First-principles data

Within r2SCAN, the (0001) surface of Mg2AgB3 in P-3m1 is found to have a workfunction of 4.10 eV.

Within r2SCAN, the (100) surface plane of W2YO6 in Pmc21, orthorhombic is found to have a workfunction of 4.42 eV.

Within PBEsol, the (116) surface plane of Au6HfSc2 in I4/mmm, tetragonal is found to have a workfunction of 3.74 eV.

The (11-20) surface of NiAs-type PtSb in P63/mmc was studied in r2SCAN, where its workfunction equals 4.71 eV.

Within r2SCAN, the (11-20) surface plane of AlAg4Ba in P-6m2, hexagonal is found to have a workfunction of 3.45 eV.

The (201) surface plane of MnLaB4 in Cmmm, orthorhombic was studied in r2SCAN, where its workfunction equals 3.04 eV.

The (110) surface of Pd4S in P-421c was studied in r2SCAN, where its workfunction equals 4.89 eV.

The (100) surface of MgBeSi in F-43m was studied in r2SCAN, where its workfunction equals 3.77 eV.

The (0001) surface of PdTe2 in P-3m1 was studied in r2SCAN+rVV10, where its workfunction equals 4.88 eV.

The (112) surface of Pd3Ag2Au3 in I-4m2 was studied in r2SCAN, where its workfunction equals 4.87 eV.

Within r2SCAN, the (0001) surface plane of Tc4C in R-3m, rhombohedral is found to have a workfunction of 4.40 eV.

The (100) surface plane of OsW in Pmma, orthorhombic was studied in r2SCAN, where its workfunction equals 4.87 eV.

The (10-10) surface plane of InN in P63mc, hexagonal was studied in r2SCAN, where its workfunction equals 4.39 eV.

Within r2SCAN+rVV10, the (110) surface plane of In2LiS4 in Fd-3m, cubic is found to have a workfunction of 6.21 eV.

Within r2SCAN, the (111) surface of A15 W3Si in Pm-3n is found to have a workfunction of 4.28 eV.

Within r2SCAN, the (101) surface of CoO2 in Pnma is found to have a workfunction of 6.58 eV.